crystal, symmetry, case, functional, remark, calculated smallest direct gap [eV], experimental value
AgZnSeH, No. 166, on the lattice of NaZnSeH, DFT-PBEsol, -, 1.217, -
Pb6SiS8, F-43m, -, mBJ, -, 2.934, -
GaNbO4, P1, -, HSE12, -, 4.632, -
ordered In0.4Ga0.6P, No. 8, -2.4% uniaxial strain along [010], DFT-HSE06, "doubtful: the k-mesh, or the interpolation on it, may be too coarse", 1.976, "In0.4Ga0.6P (alloy, F-43m): optical gap = 1.85 eV (approximate, 3.5-4 nm film made by ion implantation on GaP(111), optical absorption)"
krypton, No. 194, -, DFT (LDA), -, 6.835, "Kr (solid, Fm-3m): band gap = 11.6 eV (single crystal)"
lithium azide, No. 166, -, rSCAN, -, 4.505, -
Cu3AgNb4O12, No. 1, -, rMS-RPBEl, -, 0.827, -
monoclinic BaBiO3, C2/m, "+3% uniaxial strain along [001], other dimensions held", LAK, -, 1.554, -